DFT results

According to PBEsol, monoclinic Ba3SrPt4In8 (Cm) has a mean distance from Ba to its 13 nearest neighbours of 3.512 Å and a mean distance from Sr to its 13 nearest neighbours of 3.486 Å.